Task: estimate the r2SCAN result for SrCa2B18 in P4/mmm, #123.
Answer: C11 447 GPa, C12 8.6 GPa, C13 8.5 GPa, C33 447 GPa, C44 54.9 GPa and C66 58.0 GPa

Task: estimate the r2SCAN result for PdGa3 in Cmcm.
Answer: C11 111 GPa, C12 88.1 GPa, C13 85.0 GPa, C22 220 GPa, C23 50.1 GPa and C33 138 GPa

Task: estimate the r2SCAN result for Nb2Rh3Pt3 in Pmmm, #47.
Answer: C11 417 GPa, C12 205 GPa, C13 206 GPa, C22 415 GPa, C23 208 GPa and C33 413 GPa

Q: What does r2SCAN+rVV10 give for C7H14Ag2N4S2 in P-1, #2?
A: The C11 is 31.3 GPa, the C12 is 13.0 GPa, the C13 is 14.9 GPa, the C22 is 24.7 GPa, the C23 is 13.6 GPa and the C33 is 20.0 GPa.

Task: estimate the r2SCAN result for Sc5TiIn2 in Amm2, #38.
Answer: C11 148 GPa, C12 36.7 GPa, C13 34.2 GPa, C22 117 GPa, C23 53.4 GPa and C33 131 GPa

Task: estimate the r2SCAN result for Sr4ZnAl in P4/mmm.
Answer: C11 40.6 GPa, C12 8.6 GPa, C13 12.3 GPa, C33 28.5 GPa, C44 13.2 GPa and C66 17.3 GPa

Q: What does r2SCAN give for Li6Ge2O7 in P2_1/c, #14?
A: The C44 is 51.1 GPa, the C55 is 39.0 GPa, the C66 is 47.8 GPa, the C15 is -5.1 GPa, the C25 is -4.7 GPa and the C35 is 15.4 GPa.

Q: What does r2SCAN give for PtGe in C2/m, #12?
A: The C44 is 54.0 GPa, the C55 is 36.9 GPa, the C66 is 37.5 GPa, the C15 is -1.8 GPa, the C25 is -1.5 GPa and the C35 is 0.3 GPa.